Simulation summary

We ran SCAN on KAlSeS (C2) and found that its directional harmonic mean hole mass ⟨1/m$_{h}$*⟩⁻¹ is 1.938 mₑ and its 50th-percentile optical transition energy is 7.262 eV.
We ran HSE06 on AlSiS3 (P-31m) and found that its modulus of rigidity (Hill average) is 47.97 GPa, its Young's modulus (Voigt–Reuss–Hill average) is 118.4 GPa, its C$_{11}$ is 175.0 GPa, its C$_{12}$ is 49.13 GPa, its C$_{13}$ is 34.92 GPa and its C$_{33}$ is 105.1 GPa.
We ran EV93 on the (001) surface of potassium manganese chloride (P2$_{1}$/m) (thickness t = 8.0 Å) (remark: not the ground state) and found that its magnetic moment is 1.0 μB/atom.
When a $\mathrm{Sn_{Al}}$ center (next to 6 Al, 3 Mo and 3 Nb) in NbMo$_{3}$Al$_{2}$C$_{2}$ (P3m1) (substituted fraction x = 1/8) is calculated with PET-MAD-S 1.6 (machine-learned potential), the ΔE$_{sub}$ is 0.5 eV.
We ran r²SCAN on BaSrTe2 (R3m) and found that its ΔH$_{f}$ is -2.0 eV atom⁻¹.
We ran r2SCAN+SOC on a $\mathrm{Al_{Si}}$ center in LaScRhSi$_{2}$ (I$\bar{4}$m2) (substituted fraction x = 1/10) and found that its mean density of states in a window of roughly ±0.4 eV centred on E$_{F}$ is 0.415 states/eV per atom.
We ran LDA on the (010) surface of BiGaO$_{3}$ (Pmc2$_{1}$) (thickness t = 17.6 Å) and found that its computed E$_{g}$ is 1.4 eV.
When Mg$_{8}$Ag$_{6}$AlGa (I4/mmm) is calculated with GGA-PBEsol, the volume per atom is 18 Å³/atom.
We ran GGA-PBEsol on a (100) thin film of PdAu$_{4}$Ag$_{3}$ (approximately 10 Å in thickness, {110}-oriented with respect to the parent tetragonal axes) and found that its electron work function is 4.9 eV.
We ran SevenNet-0 (machine-learned potential) on CsCuAs (C2/m) and found that its modulus of rigidity (Hill average) is 6.11 GPa, its Young's modulus (Voigt–Reuss–Hill average) is 16.23 GPa, its isotropic Poisson ratio (VRH) is 0.329, its v$_{L}$ (polycrystal) is 2.267 km/s, its polycrystalline transverse sound velocity is 1.145 km/s and its Debye temperature (elastic) is 120.1 K.
When Tl$_{3}$SbAs$_{2}$Te$_{6}$ (C2/m) is calculated with rSCAN, the electron effective mass m* is 0.10 mₑ.
When MgYCu (P$\bar{6}$2m) is calculated with LAK (remark: doubtful: it includes the strain energy of another functional's geometry), the ΔH$_{f}$ is -0.2 eV atom⁻¹.
When a neutral $\mathrm{V_{Ga}}$ center in Mo$_{6}$PtGa (Pm$\bar{3}$) (32-atom simulation cell, with respect to the elemental phases) is calculated with r²SCAN, the ΔE$_{f}$ is 3.8 eV.
We ran r²SCAN on a neutral C vacancy (site 3 of 3) in Hf5TiC6 (P-3m1) (36-atom cell, from the pure elements) and found that its ΔE$_{f}$ is 1.3 eV.
We ran HISS on the (10-10) surface of Sc2Te3 (R-3) (8.1 Å film) and found that its valence band maximum below the vacuum level is 5.7 eV.
When a $\mathrm{Ge_{In}}$ center in InAl$_{2}$As$_{3}$ (Cc) (substituted fraction x = 1/8) is calculated with MS-B86bl (remark: doubtful: it includes the strain energy of another functional's geometry), the ΔE$_{sub}$ is 1.2 eV.
We ran HSE06 on the (110) surface of chalcopyrite cadmium silicon phosphide (thickness t = 18.0 Å) and found that its nearest-neighbor distance averaged over all atoms is 2.312 angstrom, its slab thickness between the outermost nuclei is 17.09 angstrom and its minimum distance between any two atoms is 2.130 angstrom.
When the (010) surface of M'-type ytterbium tantalate (thickness t = 5.3 Å) is calculated with GGA-PBEsol, the surface energy is 0.7 J m⁻².
We ran r²SCAN on K$_{2}$FeRuO$_{6}$ (R$\bar{3}$m) and found that its lattice parameter a is 5.461 angstrom, its unit-cell edge length c is 26.99 angstrom, its theoretical density is 4.731 g/cm^3, its nearest-neighbor distance averaged over all atoms is 2.049 angstrom and its average nearest-neighbor distance around Fe (CN = 6) is 1.970 angstrom.
When a neutral Co-on-Pt antisite (next to 4 Co, 1 Cu and 7 Pt) in CoPt3Cu2 (Pmm2) (36-atom cell, from the pure elements) is calculated with r2SCAN+rVV10 (remark: doubtful: it includes the strain energy of another functional's geometry), the ΔE$_{f}$ is 0.1 eV.
We ran r²SCAN on the (010) surface of La$_{3}$Y$_{2}$Au$_{3}$ (Immm) (thickness t = 8.0 Å) and found that its surface energy is 0.9 J m⁻².
We ran r2SCAN+D3(BJ) on a neutral Zn vacancy (site 2 of 3) in CaAg2Zn9 (C2/m) (36-atom cell) and found that its mean density of states in a window of roughly ±0.4 eV centred on E$_{F}$ is 0.264 states/eV per atom.
When the (010) surface of ZrVS$_{4}$ (Pc) (thickness t = 6.0 Å) is calculated with HSE06 (remark: doubtful: it includes the strain energy of another functional's geometry), the surface energy is 0.2 J m⁻².
When Ag$_{3}$Au$_{3}$Cu (Imm2) is calculated with HSE06, the computed E$_{g}$ is 0.0 eV.